Simulation summary

rSCAN run on Ag5CuSn2 (space group No. 25) finished: DOS within ~0.2 eV of E_F = 0.276 states/eV per atom
r²SCAN run on NbSi4Ti2Zr (space group No. 25), external pressure of 2.5 GPa finished: DOS within ~0.2 eV of E_F = 0.507 states/eV per atom
GGA-PBE run on ordered Ta0.5Nb0.5N (space group No. 187), -1.5% biaxial strain parallel to (0001) finished: DOS within ~0.2 eV of E_F = 0.185 states/eV per atom, mean Fermi velocity ⟨v_F⟩ = 4.184 10⁵ m/s, strain energy per atom = 11.63 meV atom⁻¹, average in-plane stress (tensile positive) = -11.85 GPa
optB86b-vdW run on B6Th (space group No. 221), +1.6% (001) biaxial strain, out-of-plane dimension fixed finished: DOS within ~0.2 eV of E_F = 0.240 states/eV per atom
GGA-PBEsol run on Nb4C3N (space group Pm-3m), on the lattice of V4C3N finished: DOS within ~0.2 eV of E_F = 0.283 states/eV per atom
DFT-LDA run on body-centered cubic Ta finished: DOS within ~0.2 eV of E_F = 1.290 states/eV per atom, mean Fermi velocity ⟨v_F⟩ = 6.294 10⁵ m/s, arithmetic mean of the Voigt and Reuss shear moduli = 70.79 GPa, Hill Young's modulus E_H = 191.8 GPa, stiffness matrix element C11 = 305.2 GPa, stiffness matrix element C12 = 176.8 GPa; vs experimental value: shear modulus = 68.9 GPa (293 K, isotropic aggregate), Young's modulus = 186 GPa (bulk), C11 = 265 GPa (bcc, single crystal, 300 K, ultrasonic wave velocity), C12 = 161 GPa (bcc)
DFT-LDA run on Cu2Rh (space group No. 164) finished: DOS within ~0.2 eV of E_F = 0.794 states/eV per atom, mean Fermi velocity ⟨v_F⟩ = 3.928 10⁵ m/s
PW91 run on InNa (space group No. 59) finished: DOS within ~0.2 eV of E_F = 0.396 states/eV per atom
GGA-PBEsol run on Tl (space group Fm-3m), +3% shear strain between [001] and [110] finished: DOS within ~0.2 eV of E_F = 0.526 states/eV per atom, mean Fermi velocity ⟨v_F⟩ = 11.77 10⁵ m/s, strain energy per atom = 0.960 meV atom⁻¹, τ_shear = 0.190 GPa
DFT-LDA run on Ag2Cu3AuSn2 (space group Pm), -0.5% biaxial strain in the (001) plane finished: DOS within ~0.2 eV of E_F = 0.266 states/eV per atom, strain energy per atom = 0.353 meV atom⁻¹, average in-plane stress (tensile positive) = -0.685 GPa
r²SCAN run on ordered Ta0.5Nb0.5P (space group No. 25), -1.5% biaxial strain parallel to (010) finished: DOS within ~0.2 eV of E_F = 0.097 states/eV per atom, strain energy per atom = 8.014 meV atom⁻¹, average in-plane stress (tensile positive) = -5.323 GPa
GGA-PBEsol run on Ag3Al5 (space group No. 123) finished: DOS within ~0.2 eV of E_F = 0.342 states/eV per atom
r²SCAN run on Au3Cu3Sn2 (space group No. 187) finished: DOS within ~0.2 eV of E_F = 0.252 states/eV per atom
DFT-LDA run on Ge2In2STe4 (space group No. 8), external pressure of 8 GPa finished: DOS within ~0.2 eV of E_F = 0.318 states/eV per atom
GGA-PBE run on Ge4ScV (space group No. 22) finished: DOS within ~0.2 eV of E_F = 0.449 states/eV per atom
rSCAN run on IrO5W (space group No. 38), -0.8% biaxial strain parallel to (001) finished: DOS within ~0.2 eV of E_F = 0.229 states/eV per atom, strain energy per atom = 3.424 meV atom⁻¹, average in-plane stress (tensile positive) = -5.044 GPa